Computed values

compound  symmetry  system  functional  remark  solution energy of Cd under Ru-rich conditions, relative to bulk Cd [eV]  solution energy of Cd under Si-rich conditions, relative to bulk Cd [eV]
RuSi  Pm-3m, No. 221  substitutional cadmium on the ruthenium site, chemical-potential range limited by precipitation of the pure elements or by vacancies forming spontaneously, without other compounds as competing phases  PBEsol on r2SCAN geometries  not checked against measurements; may not be converged with the cell's size  4.18  3.25